First-principles data

We ran r²SCAN+rVV10 on a substitutional manganese impurity at the ruthenium site (site 2 of 2) in RuMg3O6 (R-3) (1 in 4) (remark: doubtful: it includes the strain energy of another functional's geometry) and found that its ΔE_sub is -1.06 eV.
We ran GGA-PBEsol on Ni substituting for Mn in V3MnGa2C2 (P3m1) (1 in 4) and found that its ΔE_sub is 0.64 eV.
When a neutral Mg vacancy (next to 3 Au, 5 Ca and 4 Mg) in Ca2Mg3Au2Ga (Cm) (48-atom cell) is calculated with vdW-DF-cx, the density of states N(E) averaged over approximately E_F ± 0.4 eV is 0.487 states/eV per atom.
We ran GGA-PBEsol on a neutral tin vacancy defect in SnRhSr (P4/nmm) (24-atom cell) and found that its density of states N(E) averaged over approximately E_F ± 0.4 eV is 0.706 states/eV per atom.